Mo10AlSn in C2/m by PBEsol → aggregate compressional wave velocity VP 5.983 km s⁻¹, transverse wave speed cT in a polycrystalline solid 2.873 km s⁻¹, Debye temperature ΘD from the average sound velocity 385.0 K